{"formula": "K6B2As3P", "sg": "P1", "xc": "r2SCAN", "mean shortest distance from As to any other atom [Å]": 1.870}
{"formula": "Sr4SbAs3H4", "sg": "Cm", "xc": "r2SCAN", "mean shortest distance from As to any other atom [Å]": 1.543, "mean shortest distance from Sb to any other atom [Å]": 1.745}
{"formula": "Ba₂HgAsSb", "sg": "P2₁/m", "xc": "r2SCAN", "mean shortest distance from As to any other atom [Å]": 2.571}